DFT results

crystal, space group, method, result
Ba₂NiRhSn₄, No. 38, r2SCAN, unscreened plasma energy of free electrons 3.89 eV; least unscreened plasma energy over polarisations 2.86 eV; lowest plasmon 11.46 eV; sunlight absorbed by an opaque piece 50 %; daylight through a 10 nm film 35 %; width of hyperbolic range 0.00 eV
Y₂Au₃GaAl₄, No. 115, r2SCAN, unscreened plasma energy of free electrons 5.19 eV; least unscreened plasma energy over polarisations 4.01 eV; lowest plasmon 14.20 eV; plasmonic quality −ε1/ε2 at 633 nm 0.05; sunlight absorbed by an opaque piece 40 %; daylight through a 10 nm film 27 %
Sc₅Co₄Ni, No. 123, r2SCAN, unscreened plasma energy of free electrons 4.42 eV; least unscreened plasma energy over polarisations 4.30 eV; lowest plasmon 13.59 eV; sunlight absorbed by an opaque piece 49 %; daylight through a 10 nm film 30 %; width of hyperbolic range 0.00 eV
Sr₂Ag₄Ga₃Sn, No. 115, r2SCAN, unscreened plasma energy of free electrons 4.97 eV; least unscreened plasma energy over polarisations 2.11 eV; lowest plasmon 11.36 eV; plasmonic quality −ε1/ε2 at 633 nm 1.1; sunlight absorbed by an opaque piece 29 %; daylight through a 10 nm film 35 %
AgZr₃S₆, No. 148, r2SCAN, unscreened plasma energy of free electrons 2.30 eV; least unscreened plasma energy over polarisations 1.08 eV; lowest plasmon 1.03 eV; width of clear window above plasmon 0.75 eV; sunlight absorbed by an opaque piece 70 %; daylight through a 10 nm film 46 %
HfNbC, No. 31, r2SCAN, unscreened plasma energy of free electrons 3.61 eV; least unscreened plasma energy over polarisations 2.62 eV; lowest plasmon 19.08 eV; sunlight absorbed by an opaque piece 49 %; daylight through a 10 nm film 29 %; width of hyperbolic range 0.00 eV
FeCuAl₂, No. 123, r2SCAN, unscreened plasma energy of free electrons 4.98 eV; least unscreened plasma energy over polarisations 2.87 eV; lowest plasmon 18.66 eV; plasmonic quality −ε1/ε2 at 633 nm 0.11; sunlight absorbed by an opaque piece 45 %; daylight through a 10 nm film 32 %
ZrPd₁₂Bi₃, No. 123, r2SCAN, unscreened plasma energy of free electrons 3.13 eV; least unscreened plasma energy over polarisations 2.27 eV; plasmonic quality −ε1/ε2 at 633 nm 0.03; sunlight absorbed by an opaque piece 40 %; daylight through a 10 nm film 15 %; width of hyperbolic range 0.00 eV
TiMo₅, No. 12, r2SCAN, unscreened plasma energy of free electrons 6.22 eV; least unscreened plasma energy over polarisations 6.06 eV; lowest plasmon 11.13 eV; plasmonic quality −ε1/ε2 at 633 nm 0.04; sunlight absorbed by an opaque piece 33 %; daylight through a 10 nm film 14 %
BaYPt₂, No. 123, r2SCAN, unscreened plasma energy of free electrons 4.75 eV; least unscreened plasma energy over polarisations 3.84 eV; lowest plasmon 10.41 eV; sunlight absorbed by an opaque piece 47 %; daylight through a 10 nm film 24 %; width of hyperbolic range 0.00 eV
GdAu, No. 63, r2SCAN, unscreened plasma energy of free electrons 3.60 eV; least unscreened plasma energy over polarisations 3.44 eV; lowest plasmon 12.87 eV; plasmonic quality −ε1/ε2 at 633 nm 0.55; sunlight absorbed by an opaque piece 39 %; daylight through a 10 nm film 35 %
Sr2PdAu3Sb4, P-4m2, r²SCAN+rVV10, unscreened plasma energy of free electrons 3.80 eV; least unscreened plasma energy over polarisations 3.24 eV; lowest plasmon 12.16 eV; sunlight absorbed by an opaque piece 46 %; daylight through a 10 nm film 31 %; width of hyperbolic range 0.14 eV
MgZrRhPt, No. 216, r2SCAN, unscreened plasma energy of free electrons 5.76 eV; lowest plasmon 12.42 eV; sunlight absorbed by an opaque piece 41 %; daylight through a 10 nm film 39 %; mean interband ε2 from 800 to 2500 nm 23
Re₆CoPd, No. 187, r2SCAN, unscreened plasma energy of free electrons 4.69 eV; least unscreened plasma energy over polarisations 4.39 eV; lowest plasmon 14.76 eV; sunlight absorbed by an opaque piece 37 %; daylight through a 10 nm film 12 %; width of hyperbolic range 0.00 eV
Y₃Se₂S₂, No. 12, r²SCAN+rVV10, unscreened plasma energy of free electrons 3.23 eV; least unscreened plasma energy over polarisations 2.63 eV; lowest plasmon 1.59 eV; width of clear window above plasmon 1.45 eV; sunlight absorbed by an opaque piece 68 %; daylight through a 10 nm film 90 %
HfTiMnRh, No. 216, r2SCAN, unscreened plasma energy of free electrons 2.53 eV; lowest plasmon 10.27 eV; sunlight absorbed by an opaque piece 41 %; daylight through a 10 nm film 14 %; mean interband ε2 from 800 to 2500 nm 38
AgGa₈, No. 139, r2SCAN, unscreened plasma energy of free electrons 9.13 eV; least unscreened plasma energy over polarisations 8.93 eV; lowest plasmon 13.65 eV; plasmonic quality −ε1/ε2 at 633 nm 2.3; sunlight absorbed by an opaque piece 9 %; daylight through a 10 nm film 9 %
LuThPd₂, No. 38, r2SCAN, unscreened plasma energy of free electrons 4.18 eV; least unscreened plasma energy over polarisations 3.63 eV; lowest plasmon 12.70 eV; plasmonic quality −ε1/ε2 at 633 nm 0.06; sunlight absorbed by an opaque piece 42 %; daylight through a 10 nm film 32 %
Y₂FeB₁₀, No. 55, r2SCAN, unscreened plasma energy of free electrons 2.47 eV; least unscreened plasma energy over polarisations 1.89 eV; lowest plasmon 20.41 eV; sunlight absorbed by an opaque piece 61 %; daylight through a 10 nm film 34 %; width of hyperbolic range 0.15 eV
CoIr, C2/m, r2SCAN, unscreened plasma energy of free electrons 5.43 eV; least unscreened plasma energy over polarisations 4.66 eV; plasmonic quality −ε1/ε2 at 633 nm 0.20; sunlight absorbed by an opaque piece 33 %; daylight through a 10 nm film 11 %; width of hyperbolic range 0.00 eV
La₃Ga₄Si₂, No. 12, r2SCAN, unscreened plasma energy of free electrons 3.35 eV; least unscreened plasma energy over polarisations 2.71 eV; lowest plasmon 13.71 eV; plasmonic quality −ε1/ε2 at 633 nm 0.13; sunlight absorbed by an opaque piece 48 %; daylight through a 10 nm film 31 %
Sr₂Pt₂Ga₃Sn, No. 8, r2SCAN, unscreened plasma energy of free electrons 4.19 eV; least unscreened plasma energy over polarisations 3.54 eV; lowest plasmon 12.93 eV; plasmonic quality −ε1/ε2 at 633 nm 0.36; sunlight absorbed by an opaque piece 42 %; daylight through a 10 nm film 37 %
YZr₂Cu₄Si₄, No. 71, r2SCAN, unscreened plasma energy of free electrons 3.10 eV; least unscreened plasma energy over polarisations 2.50 eV; lowest plasmon 16.82 eV; sunlight absorbed by an opaque piece 48 %; daylight through a 10 nm film 21 %; width of hyperbolic range 0.00 eV
ZrRhPdSn, F-43m, r2SCAN, unscreened plasma energy of free electrons 3.65 eV; lowest plasmon 14.38 eV; sunlight absorbed by an opaque piece 51 %; daylight through a 10 nm film 25 %; mean interband ε2 from 800 to 2500 nm 25
Sc₈PTe₃S₃, No. 166, r2SCAN, unscreened plasma energy of free electrons 2.23 eV; least unscreened plasma energy over polarisations 1.08 eV; lowest plasmon 17.44 eV; sunlight absorbed by an opaque piece 53 %; daylight through a 10 nm film 43 %; width of hyperbolic range 0.00 eV
La₂AgZn₆, No. 225, r2SCAN, unscreened plasma energy of free electrons 3.46 eV; lowest plasmon 11.99 eV; plasmonic quality −ε1/ε2 at 633 nm 0.75; sunlight absorbed by an opaque piece 34 %; daylight through a 10 nm film 28 %; mean interband ε2 from 800 to 2500 nm 45
MoRh₂Cu, No. 139, r2SCAN, unscreened plasma energy of free electrons 5.32 eV; least unscreened plasma energy over polarisations 5.09 eV; lowest plasmon 11.12 eV; sunlight absorbed by an opaque piece 36 %; daylight through a 10 nm film 11 %; width of hyperbolic range 0.00 eV
TiPtGa₂, No. 63, r2SCAN, unscreened plasma energy of free electrons 3.85 eV; least unscreened plasma energy over polarisations 3.13 eV; lowest plasmon 15.53 eV; sunlight absorbed by an opaque piece 46 %; daylight through a 10 nm film 19 %; width of hyperbolic range 0.00 eV
Li2SbSe3, C2/m, r2SCAN, unscreened plasma energy of free electrons 2.35 eV; least unscreened plasma energy over polarisations 2.11 eV; lowest plasmon 6.23 eV; sunlight absorbed by an opaque piece 70 %; daylight through a 10 nm film 64 %; width of hyperbolic range 0.00 eV
La₂AuZn₁₆, No. 160, r2SCAN, unscreened plasma energy of free electrons 3.56 eV; least unscreened plasma energy over polarisations 3.47 eV; lowest plasmon 12.27 eV; plasmonic quality −ε1/ε2 at 633 nm 0.18; sunlight absorbed by an opaque piece 33 %; daylight through a 10 nm film 14 %
LaCu₅P₃, No. 63, r2SCAN, unscreened plasma energy of free electrons 2.86 eV; least unscreened plasma energy over polarisations 2.33 eV; lowest plasmon 16.13 eV; sunlight absorbed by an opaque piece 52 %; daylight through a 10 nm film 21 %; width of hyperbolic range 0.00 eV
SnAs₃, No. 25, r2SCAN, unscreened plasma energy of free electrons 5.94 eV; least unscreened plasma energy over polarisations 3.44 eV; lowest plasmon 16.96 eV; plasmonic quality −ε1/ε2 at 633 nm 0.17; sunlight absorbed by an opaque piece 36 %; daylight through a 10 nm film 17 %